Calculated properties

compound & symmetry & system & theory & remark & result \\
\hline
aqueous Si–N bond cleavage in Si(NHSiH3)3-NH2 (Si3N4 cluster model) by H2O with the assistance of H2SO4 & - & associative reaction path, 1 M etchant as a preformed complex, 3 added explicit waters & r2SCAN-D4/SMD//B3LYP-D4 & this method missed its lab check & ΔG(isolated reactants → Si–N cleavage TS4) at 25 °C -13.5 kJ/mol; ΔG_PC relative to isolated reactants (T = 25 °C) -84.4 kJ/mol \\
amorphous ZrO2 film on amorphous Al2O3 & - & Al atom (bonded to 1 H at 1.61 Å and 4 O at 1.79 to 1.96 Å; bonded to the added H; 1.1 Å into the amorphous Al2O3 from the interface) at interstitial H (charge -1; 2.0 Å into the amorphous Al2O3 from the interface) in a stack & HSE06 ΔSCF & atoms' shifts narrowly missed their lab check; one small model of the interface; includes a wider rearrangement of the stack; the frozen core made Al's shifts 12% off in test molecules & Al 2p core-level shift (CLS) referenced to the same atom in the defect-free cell -1.03 eV \\
aqueous [Ni(C2H6O2)(H2O)4]²⁺ ion & - & octahedral, triplet, ligand bound by 2 alcohol OH, protonated at coordinated alcohol O ×2; ligand, in any protonation state: ethylene glycol & ωB97M-V/SMD//B3LYP-D4 with 12 explicit outer waters & - & total charge on the outer waters from IAO population analysis 0.53 e \\
monoclinic hafnium oxide & - & point defect W_i, charge +2, atom: O with 1 W at 2.16 Å, 4 Hf at 2.18 to 2.82 Å and 1 O at 2.60 Å, 2.2 Å from the defect & r2SCAN ΔSCF & such values missed their lab check & O 1s XPS chemical shift vs. the equivalent site in the defect-free crystal 0.83 eV; O 1s BE shift referenced to the mean over O sites in the pristine host 1.07 eV; initial-state contribution to the O 1s core-level shift relative to the same site in the perfect crystal 1.04 eV; screening contribution to the O 1s binding-energy shift with respect to the corresponding site in the pristine crystal -0.21 eV \\
gaseous WI2⁻ & - & sextet, anion of: tungsten diiodide & r2SCAN-D4//ωB97X-D3(BJ) & - & electronic energy of the quartet relative to the sextet 0.73 eV \\
Ge_Mo in MoSi2(110) (tetragonal, Mo/Si termination, site depth 2.3 Å) & - & - & r2SCAN+rVV10 on rescaled rev-vdW-DF2 geometries & the same calculation in rev-vdW-DF2 missed its lab check on pure metals; metastable, as a structure with a displaced host atom lies lower & substitution energy of Ge for Mo relative to bulk Ge and bulk Mo 4.52 eV; E_seg (vs. equivalent site 4.6 Å deep, negative when this site is preferred) -0.98 eV \\
monoclinic HfO2(010) sandwiched between TiN(001) electrodes & - & Hf atom (bonded to 5 O at 1.99 to 2.21 Å and 1 N at 2.17 Å; bonded to the added O; 2.2 Å into the monoclinic HfO2(010) from the electrode's outer plane) at interstitial O (2.1 Å into the monoclinic HfO2(010) from the electrode's outer plane) in a stack & LAK ΔSCF on r2SCAN geometries & atoms' shifts narrowly missed their lab check; one small model of the interface; the stack has a lower, rebuilt form; includes a wider rearrangement of the stack; atoms move off their sites; without the defect, a final state screened by an electron from the metal, up to 1 eV under the poorly screened one; a final state screened by an electron from the metal, up to 1 eV under the poorly screened one; the frozen core made Hf's shifts 21% too large in test molecules & Hf 4f core-level shift (CLS) referenced to the same atom in the defect-free cell -0.64 eV \\
InGaZnO4 in a low-density amorphous state at 5.53 g/cm³ & - & O atom (bonded to 4 In; 3.38 Å from the defect) at an O vacancy (charge 0; the missing O was bonded to 2 In, 1 Ga and 1 Zn; nearest metals Ga at 1.4 Å, Zn at 1.6 Å, In at 2.5 Å, In at 2.9 Å and Ga at 3.1 Å) & DFT (r2SCAN) & such values missed their lab check; a learned potential made the glass & C_Q(¹⁷O) 2.64 MHz; quadrupolar asymmetry parameter η_Q 0.59 \\
amorphous SiO2 with one OH group to six Si (modelled as Si36O75H6) & - & reaction Si-OH + H2O → Si-OH + H2O of one molecule with one Si-OH bond, at one 1.6 Å bond picked as typical, with the attacked Si bonded to 4 O, and the leaving O to 1 H and 1 Si at an angle of 126° to the bond & PBE0-D3(BJ) on r2SCAN+rVV10 geometries & the glass is a bond-switching model & calculated band gap at Γ of the host cell before the molecule is added 8.18 eV; calculated E_g(Γ) of the cell in the reactant complex 7.99 eV; calculated zone-centre energy gap of the cell at the reaction's saddle point 7.96 eV; calculated Γ-point band gap of the product supercell 8.18 eV \\
the gas-phase reaction Mo(NtBu)2(NEt2)2 → Mo(NtBu)2(NEt2) + NEt2 & - & - & ωB97M-V//PBE0-D3(BJ) & not checked against measurements & bond strength as the dissociation enthalpy at T = 298 K 305.8 kJ/mol; reaction Gibbs free energy at 298 K and 1 bar 240 kJ/mol; reaction Gibbs free energy at 500 K and 1 bar 194 kJ/mol; reaction Gibbs free energy at 700 K and 1 bar 148 kJ/mol \\
intermediate in the aqueous cleavage of the Ge-Si bond of GeH2(SiH3)-SiH3 (a cluster model of SiGe) by HF with H3O⁺ & - & 3 further explicit waters, etchant at 1 mol/L, its parts already together, direct path with no adduct; at this point: with the bond broken and a new group on the center & ωB97M-V/SMD//B3LYP-D4 & - & WBI of the Ge–Si bond to the leaving group 0.08; partial charge on the central Ge from IAO population analysis 0.67 e; IAO charge q(Si) of the leaving atom -0.28 e; Ge-F WBO (newly formed bond) 0.50 \\
the gas-phase dissociative electron attachment e⁻ + AlF3(SMe2) → AlF2(SMe2)⁻ (as loosely held pieces) + F & - & - & r2SCAN-D4//ωB97X-D3(BJ) & not checked against measurements & thermodynamic threshold energy at 0 K 5.73 eV \\
diamond cubic Si & Fd-3m & Mn on Si's site, charge -2, spin 5/2, about Td symmetry, nucleus: Si with 3 Si at 2.33 Å and 1 Mn at 2.43 Å, 2.43 Å from the atom with the most spin, mean of 4 alike & hybrid DFT (HSE06) & the isotropic part lacks core polarization & ²⁹Si principal hyperfine coupling constant (smallest in magnitude) 17.3 MHz; ²⁹Si A-tensor principal component of second-largest magnitude 17.8 MHz; largest-magnitude principal component of A(²⁹Si) 17.8 MHz \\
one Sc atom on suspended single-layer 1H-WSe2 containing one W vacancy & - & at the site of strongest binding & r2SCAN+rVV10 & the spin state depends on the k-mesh & Hirshfeld-partitioned spin magnetization on Sc 0.24 μB; net spin moment 3 μB \\
polar orthorhombic (Pca21) HfO2 with Nb on 6.25% of the cation sites and N on 3.12% of the anion sites & - & stress-free, Hf30Nb2O62N2 SQS supercell, one configuration & DFT (PBEsol) & not checked against measurements & lattice constant a 5.228 Å; unit-cell parameter b 5.008 Å; c 5.040 Å \\
elementary step O2* → 2O* on Ir(111) in the presence of 1.9 acac* per nm² & - & 1.61 nm² cell, acac: acetylacetonate & harmonic transition-state theory on rev-vdW-DF2 & this method missed its lab check on clean surfaces' barriers; the barrier may be too high, as the path starts above the reactants' lowest state; any barrier to entering the layer is left out & log₁₀ of the reaction probability per gas-surface collision at 300 °C, without blocking by the layer 0.0 \\
*SiClI → *SiI + *Cl on NiSi2(111) (Si-terminated) & - & - & harmonic transition-state theory on optB88-vdW//rev-vdW-DF2 & the same calculation in rev-vdW-DF2 missed its lab check on barriers & log10 of the forward rate constant in s⁻¹ at 200 °C 10.2; log10 of the forward rate constant in s⁻¹ at 300 °C 10.6; log10 of the forward rate constant in s⁻¹ at 400 °C 10.9; lg(k_rev/s⁻¹) at 300 °C, site-normalised, unit coverages 7.4 \\
amorphous phase of In-Ga-Zn-O with 2:1:1 cation stoichiometry & - & O atom (bonded to 3 In and 1 Zn; 3.26 Å from the defect) at an O vacancy (charge 0; the missing O was bonded to 3 In and 1 Zn; nearest metals Zn at 1.7 Å, In at 2.1 Å, In at 2.1 Å, In at 2.6 Å and In at 3.5 Å) & DFT (r2SCAN) & not checked against measurements; a learned potential made the glass; with the core hole its sign may differ & initial-state O 1s core-level shift (CLS) from the mean O binding energy in the defect-free film -0.02 eV; initial-state O 1s core-level binding energy shift relative to the same atom in the defect-free structure 0.01 eV \\
Si monovacancy on the Si termination of CuAl2-type Ta2Si(211) & - & terminating atoms displaced, lowest energy found at the periodicity of the truncated bulk & PBEsol + transition-state theory with r2SCAN vibrations & the same calculation in r2SCAN missed its lab check on pure metals' adatoms; this form of the face wouldn't be stable in equilibrium & log10 of the [-111]-direction defect diffusion coefficient in cm²/s at 300 °C -13.1; log10 of the surface diffusion coefficient for mass transport times layer thickness, δD_s in cm³/s, at 100 °C along [-111] for the stoichiometric crystal -30.2; log10 of the surface diffusion coefficient for mass transport times layer thickness, δD_s in cm³/s, at 300 °C along [-111] for the stoichiometric crystal -23.1; log10 of the surface diffusion coefficient for mass transport times layer thickness, δD_s in cm³/s, at 400 °C along [-111] for the stoichiometric crystal -21.2 \\
H segregated to the coincidence interface between Mo(110) and Ru(0001) & - & areal solute density 1/1.05 nm⁻², commensurate 15:16 surface cells, θ = 24.7°, ε(Ru) = 3%, 0.9% & RPBE & the same calculation in r2SCAN missed its lab check; an idealized interface, with no sites tried inside the Ru & ΔW_sep per solute atom (Rice-Wang), solute on the Mo fracture surface, negative for embrittlement -0.85 eV \\
Pt(111) with its terrace covered by 0.9 F per nm² & - & etch step *PtF2 + *F → PtF3(g) (the Pt is an adatom, and takes F from the terrace), 1.07 nm² supercell & transition-state theory on r2SCAN+rVV10 & not checked against measurements; its electronic state is in doubt; the products lie above the transition state & log10 of the rate constant for crossing the barrier (in s⁻¹) at 25 °C 1.2; log10 of the rate constant for crossing the barrier (in s⁻¹) at 250 °C 6.1; log10 of the rate constant for crossing the barrier (in s⁻¹) at 600 °C 8.8 \\
alpha-Al2O3 & R-3c & interstitial O, net spin 1 μB at charge -1 and 0 μB at charge -2 & HISS + one-dimensional multiphonon theory with HSE06 coupling & one charge is never the lowest (negative U); other routes probably dominate; depends on where the coupling is taken; such values missed their lab check badly, and real capture can be far faster & direct NMP electron capture cross section, 300 K, charge state -1 6.1e-24 cm² \\
gaseous Mo(CO)2(CNMe) & - & name: dicarbonyl(methyl isocyanide)molybdenum & ωB97M-V//ωB97X-D3(BJ) & - & Mo(5s) character of the attached electron's orbital at the anion's equilibrium geometry 50 %; C(2p) character of the attached electron's orbital at the anion's equilibrium geometry 9 %; C(2s) character of the attached electron's orbital at the anion's equilibrium geometry 8 %; Mo(4d) character of the attached electron's orbital at the anion's equilibrium geometry 7 %; fraction of the relaxed anion's excess-electron orbital outside the occupied free-atom shells 24 %; rms radius of the anion orbital holding the extra electron after geometry relaxation 2.4 Å \\
amorphous phase of In-Ga-Zn-O with 1:3:2 cation stoichiometry & - & Ga atom (bonded to 4 O; 2.31 Å from the defect) at an O vacancy holding one H (charge +1; as H on metal; the missing O was bonded to 1 In and 3 Ga; nearest metals Ga at 1.6 Å, Ga at 2.3 Å, In at 2.4 Å, Ga at 2.5 Å and Ga at 3.1 Å) & DFT (r2SCAN) & not checked against measurements; a learned potential made the glass; without the cell's charged background, about 0.2 eV higher per unit of positive charge; with the core hole its sign may differ & initial-state Ga 1s core-level shift (CLS) from the mean Ga binding energy in the defect-free film 0.37 eV; initial-state Ga 1s core-level binding energy shift relative to the same atom in the defect-free structure 0.43 eV \\
Ni(acac) adsorbed on Ni/Si-terminated NiSi(111) & - & acac: acetylacetonate & r2SCAN+rVV10//rev-vdW-DF2 & the same calculation in rev-vdW-DF2 missed its lab check & E_form using solid Ni and CH4, H2O and H2 gases as references 3.33 eV \\
tetragonal (P42/nmc) Hf0.5Zr0.5O2 with Ni on 6.25% of the cation sites and compensating vacancies on 3.12% of the O sites & - & stress-free, one quasi-random Hf15Zr15Ni2O62 cell & r2SCAN+rVV10 & the tetragonal cell is distorted, and is tetragonal only on average & effective number of nearest neighbors of O 3.4; mean interatomic distance from O to its bonded neighbors 2.135 Å \\
gaseous NbF4 & - & - & ωB97M-V//ωB97X-D3(BJ) & - & spin multiplicity M of the ground electronic state 2 \\
H-stacked WS2-on-MoS2 bilayer in AbA BaB registry & - & sites lettered from the bottom, anions in capitals, strained to a common lattice, doped by two symmetric gates, carriers at 300 K, atoms held fixed, steps are vacuum above minus below, each extrapolated to the plane midway between the outermost atoms & DFT (LDA) & the same calculation in r2SCAN+rVV10 missed its lab check & out-of-plane potential step at electron sheet concentration n_s = 3×10¹³ cm⁻² 116.1 mV \\
reaction AlCpI* → AlI* + (Cp)* on Al-terminated Al3Ta(110) & - & - & RPBE//rev-vdW-DF2 & - & activation barrier relative to the adsorbed reactant 0.68 eV \\
the reaction cyclo[CH(O)CH2CH2CHCHCH]* → cyclo[CCH(O)CH2CH2CHCH]* + H* on Ru(10-11) & - & - & rev-vdW-DF2 & not checked against measurements & reaction energy with each species adsorbed separately -0.29 eV \\
ZnO (P63mc) with Sc on 6.25% of the Zn sites (2.6×10²¹ cm⁻³) & - & periodic array of neutral dopants, at the undoped r2SCAN lattice, no spin-orbit coupling & HSE06 on r2SCAN geometries & not checked against measurements & rigid-band Fermi level above the CBM of the pristine host at the same electron density 1.760 eV; rigid-band density of states at the Fermi level of the undoped host at the same electron concentration 3.1e+21 per eV per cm³ \\
hexagonal wurtzite Al0.67Sc0.33N having Mg on 12.5% of its cation sites and compensating vacancies on 4.17% of its N sites & - & zero external stress, random alloy modelled by one Al26Sc16Mg6N46 SQS, no domain walls & DFT (LDA) & not checked against measurements & e33 3.30 C m⁻²; e31 -0.73 C m⁻²; e15 -0.23 C m⁻²; e31,f -3.92 C m⁻² \\